Calculated properties

A vanadium substitutional in Ge (space group P-3m1) (1/36 substitution) was studied in DFT-LDA (remark: doubtful: the moment doesn't fit the electron count, so bands are partly filled on this k-mesh), where its total magnetic moment per cell equals 1.5 Bohr magnetons and its maximum spin magnetic moment on a single atom equals 1.448 Bohr magnetons.
A neutral tellurium monovacancy (site 6 of 8) in SnGeTe2 (space group Cm) (48 atoms per supercell, pure elements as reference) was studied in DFT (PBEsol), where its defect formation enthalpy ΔH_f equals 2.13 eV.
Within DFT (r2SCAN), MgBeGe2P4 (space group I-4) is found to have a formation energy of -0.32 eV atom⁻¹.
Ti3Co8Al (space group Pmmm) was studied in DFT (r2SCAN) (remark: doubtful: it relaxed to a cell whose proportions differ from the given one's by over 8%), where its density of states N(E) averaged over approximately E_F ± 0.4 eV equals 0.616 states/eV per atom, its spin polarisation of the electronic states near the Fermi level equals -50.06 % and its maximum spin magnetic moment on a single atom equals 1.661 Bohr magnetons.
Within PET-OMat-S (machine-learned potential), the (010) surface of Cd2Zn3Se2Te3 (space group Cm) (6.4 Å film) is found to have a surface energy of 0.26 J/m^2.
Within DFT (r2SCAN), Al2B3P4As (space group R3m) is found to have a reciprocal of the direction-averaged inverse hole effective mass of 0.394 m0.
CaAuBi2 (space group I4/mmm) was studied in hybrid DFT (HSE06) (remark: doubtful: it includes the strain energy of another functional's geometry), where its formation energy equals -0.46 eV atom⁻¹.
Within hybrid DFT (HSE06), the (001) facet of Pd4Au5 (space group Immm) (11.9-Å-thick slab) is found to have a density of states N(E) averaged over approximately E_F ± 0.2 eV of 0.343 states/eV per atom.
Within MS0, a (110) film of YSc2Cu (~8 Å thick, indexed on the ordered crystal's axes) is found to have a density of states N(E) averaged over approximately E_F ± 0.2 eV of 1.230 states/eV per atom.
Nb4Mo (space group I4/m) was studied in DFT (r2SCAN), where its density of states N(E) averaged over approximately E_F ± 0.2 eV equals 1.123 states/eV per atom.
Within DFT (PBEsol), the (11-20) surface of Y2SnC (space group R-3m) (5.4 Å film) is found to have a work function φ of 2.84 eV.
Y2Au2Zn2Hg (space group C2/m) was studied in PET-MAD-S 1.6 (machine-learned potential), where its incompressibility equals 87 GPa.
CsRbAs3 (space group Fmmm) was studied in hybrid DFT (HSE06), where its calculated E_gap equals 0.93 eV.
Nb2SbO7F (space group Cmmm) was studied in hybrid DFT (HSE06), where its formation energy equals -2.43 eV atom⁻¹.
Within r2SCAN+SOC, the (10-10) facet of Zr2NiP2 (space group P63/mmc) (6.5-Å-thick slab) (remark: doubtful: it includes the strain energy of another functional's geometry) is found to have a surface energy of 2.18 J/m^2.
The (101) facet of CoPd2Al3 (space group P4/mmm) (11.1-Å-thick slab) was studied in DFT (r2SCAN), where its average distance from each atom to its closest neighbor equals 2.494 Å, its slab thickness between the outermost nuclei equals 10.05 Å and its shortest nearest-neighbor distance equals 2.364 Å.
A (100) film of CuBiO3 (around 10 Å in thickness, indices relative to the ordered structure's axes, outermost Bi exchanged for As) was studied in hybrid DFT (HSE06) (remark: doubtful: the gap is so narrow that the bands may be crossed or inverted), where its calculated E_gap equals 0.14 eV.
Within DFT (r2SCAN), the (110) facet of Ti2WRh (space group P4/mmm) (8.7-Å-thick slab) is found to have a density of states N(E) averaged over approximately E_F ± 0.2 eV of 1.021 states/eV per atom.
Within DFT (PBEsol), a neutral S interstitial in HgZn2S2Se (space group R3m) (24-atom cell, from the pure elements) is found to have a defect formation enthalpy ΔH_f of 2.65 eV.
Pb2TeSe (space group Pmmm) was studied in PET-OMat-S (machine-learned potential), where its mean atomic volume equals 32.7 Å³/atom.
Within HISS, the (010) facet of CdZn4Se2Te3 (space group Cm) (8.5-Å-thick slab) is found to have a calculated minimum direct band gap of 2.900 eV.
In2Al5P2As5 (space group Cm) was studied in DFT (PBEsol), where its calculated width of the largest electronic gap close to E_F equals 0.968 eV and its calculated E_gap (HOMO-LUMO) equals 0.968 eV.
Within DFT (r2SCAN), a neutral zinc monovacancy (next to 8 Ni and 4 Zn) in Ni6AuZn5 (space group P2/m) (24 atoms per supercell) is found to have a mean radial displacement of the defect's first coordination shell (positive outward) of -0.042 Å and a maximum change in position of a host atom of 0.070 Å.
Within SevenNet-l3i5 (machine-learned potential), Y6AsBi3Sb2 (space group C2) is found to have a formation energy of -1.08 eV atom⁻¹.
Within DFT (PBEsol), Zr4Ta2C5 (space group C2/m) is found to have a formation energy of -0.89 eV atom⁻¹.
Within DFT (r2SCAN), CsRbAu2 (space group Amm2) is found to have a reciprocal of the direction-averaged inverse hole effective mass of 0.293 m0.
Tellurium replacing phosphorus (site 1 of 2) in Al5P2As2Sb (space group Cm) (1/10 substitution) was studied in PET-MAD-S 1.6+D3(BJ) (machine-learned potential), where its ΔE_sub equals 0.44 eV.
A neutral molybdenum monovacancy (next to 6 S) in a sheet of Mo3S5Te (27 atoms per supercell) was studied in DFT (PBEsol) (remark: doubtful: the moment doesn't fit the electron count, so bands are partly filled on this k-mesh), where its total magnetic moment per cell equals 1.5 Bohr magnetons and its maximum spin magnetic moment on a single atom equals 0.211 Bohr magnetons.
RuPdO4 (space group Cmmm) was studied in DFT (PBEsol), where its density of states N(E) averaged over approximately E_F ± 0.2 eV equals 0.628 states/eV per atom.
Within hybrid DFT (HSE06), niobium replacing titanium in L12 TiPt3 (1/8 substitution) is found to have a density of states N(E) averaged over approximately E_F ± 0.4 eV of 0.515 states/eV per atom.
AuSn3 (space group C2) was studied in DFT (PBEsol), where its density of states N(E) averaged over approximately E_F ± 0.4 eV equals 0.446 states/eV per atom.
Within hybrid DFT (HSE06), the (001) facet of RbNaZnS2 (space group C2/c) (10.6-Å-thick slab) is found to have a calculated E_gap of 3.15 eV.